First-principles data

Calculations on ordered Pd3In0.25Ga0.75 (P4/mmm, no. 123) with r2SCAN yield a unscreened plasma energy of free electrons of 4.55 eV, a least unscreened plasma energy over polarisations of 4.15 eV, a plasmonic quality −ε1/ε2 at 633 nm of 0.14, a sunlight absorbed by an opaque piece of 37 %, a daylight through a 10 nm film of 16 % and a width of hyperbolic range of 0.00 eV. Calculations on LaCuIn4 (Cmcm, no. 63) with r2SCAN yield a unscreened plasma energy of free electrons of 4.16 eV, a least unscreened plasma energy over polarisations of 3.68 eV, a lowest plasmon of 11.90 eV, a plasmonic quality −ε1/ε2 at 633 nm of 0.51, a sunlight absorbed by an opaque piece of 31 % and a daylight through a 10 nm film of 20 %. With r2SCAN, we obtain for La2Rh3CuGe4 (P-4m2, no. 115) a unscreened plasma energy of free electrons of 4.18 eV, a least unscreened plasma energy over polarisations of 2.55 eV, a lowest plasmon of 15.27 eV, a plasmonic quality −ε1/ε2 at 633 nm of 0.37, a sunlight absorbed by an opaque piece of 40 % and a daylight through a 10 nm film of 40 %. With r2SCAN+rVV10, we obtain for Y6InGe2Te3 (C2/m, no. 12) a unscreened plasma energy of free electrons of 2.02 eV, a least unscreened plasma energy over polarisations of 1.55 eV, a lowest plasmon of 14.77 eV, a sunlight absorbed by an opaque piece of 60 %, a daylight through a 10 nm film of 44 % and a width of hyperbolic range of 0.00 eV. With r2SCAN+rVV10, we obtain for Ca2IrB (R3m, no. 160) a unscreened plasma energy of free electrons of 4.12 eV, a least unscreened plasma energy over polarisations of 2.48 eV, a lowest plasmon of 8.98 eV, a sunlight absorbed by an opaque piece of 44 %, a daylight through a 10 nm film of 46 % and a width of hyperbolic range of 0.00 eV. Calculations on YScGa4 (Immm, no. 71) with r2SCAN yield a unscreened plasma energy of free electrons of 4.64 eV, a least unscreened plasma energy over polarisations of 3.91 eV, a lowest plasmon of 14.26 eV, a sunlight absorbed by an opaque piece of 49 %, a daylight through a 10 nm film of 27 % and a width of hyperbolic range of 0.00 eV. With r2SCAN, we obtain for NaAuGe (Imm2) a unscreened plasma energy of free electrons of 4.65 eV, a least unscreened plasma energy over polarisations of 3.20 eV, a lowest plasmon of 12.03 eV, a sunlight absorbed by an opaque piece of 48 %, a daylight through a 10 nm film of 28 % and a width of hyperbolic range of 0.00 eV. Calculations on Ca3RhAl3Si2 (P-62m, no. 189) with r2SCAN yield a unscreened plasma energy of free electrons of 3.74 eV, a least unscreened plasma energy over polarisations of 2.86 eV, a lowest plasmon of 13.85 eV, a sunlight absorbed by an opaque piece of 49 %, a daylight through a 10 nm film of 27 % and a width of hyperbolic range of 0.00 eV. With r2SCAN, we obtain for Sr2MgAg6 (P-3m1) a unscreened plasma energy of free electrons of 4.68 eV, a lowest plasmon of 8.04 eV, a plasmonic quality −ε1/ε2 at 633 nm of 1.8, a sunlight absorbed by an opaque piece of 21 %, a daylight through a 10 nm film of 42 % and a width of hyperbolic range of 0.00 eV. With r2SCAN, we obtain for Pt2ZnIn2 (P-3m1, no. 164) a unscreened plasma energy of free electrons of 6.38 eV, a least unscreened plasma energy over polarisations of 5.70 eV, a lowest plasmon of 12.62 eV, a sunlight absorbed by an opaque piece of 39 %, a daylight through a 10 nm film of 30 % and a width of hyperbolic range of 0.00 eV. Calculations on Nb2W3Mo2 (R-3m, no. 166) with r2SCAN yield a unscreened plasma energy of free electrons of 6.60 eV, a least unscreened plasma energy over polarisations of 6.30 eV, a lowest plasmon of 10.80 eV, a plasmonic quality −ε1/ε2 at 633 nm of 0.11, a sunlight absorbed by an opaque piece of 35 % and a daylight through a 10 nm film of 18 %. Calculations on PdVSe5 (Cmcm, no. 63) with r2SCAN+rVV10 yield a unscreened plasma energy of free electrons of 3.69 eV, a least unscreened plasma energy over polarisations of 0.58 eV, a lowest plasmon of 6.45 eV, a sunlight absorbed by an opaque piece of 48 %, a daylight through a 10 nm film of 33 % and a width of hyperbolic range of 0.79 eV. With r2SCAN, we obtain for ordered Hf0.5Ti0.5Pt (Amm2, no. 38) a unscreened plasma energy of free electrons of 3.50 eV, a least unscreened plasma energy over polarisations of 2.71 eV, a lowest plasmon of 13.14 eV, a plasmonic quality −ε1/ε2 at 633 nm of 0.06, a sunlight absorbed by an opaque piece of 43 % and a daylight through a 10 nm film of 24 %. Calculations on SrZnAl (Cmce, no. 64) with r2SCAN yield a unscreened plasma energy of free electrons of 4.10 eV, a least unscreened plasma energy over polarisations of 3.68 eV, a lowest plasmon of 2.53 eV, a width of clear window above plasmon of 0.00 eV, a plasmonic quality −ε1/ε2 at 633 nm of 1.7 and a sunlight absorbed by an opaque piece of 35 %. Calculations on Ti4Au2CN (P-3m1, no. 164) with r2SCAN yield a unscreened plasma energy of free electrons of 3.05 eV, a least unscreened plasma energy over polarisations of 2.64 eV, a lowest plasmon of 11.74 eV, a sunlight absorbed by an opaque piece of 42 %, a daylight through a 10 nm film of 26 % and a width of hyperbolic range of 0.00 eV. With r2SCAN, we obtain for Sr2Pt4P3 (I-4m2) a unscreened plasma energy of free electrons of 3.02 eV, a least unscreened plasma energy over polarisations of 1.71 eV, a sunlight absorbed by an opaque piece of 51 %, a daylight through a 10 nm film of 35 % and a mean interband ε2 from 800 to 2500 nm of 21.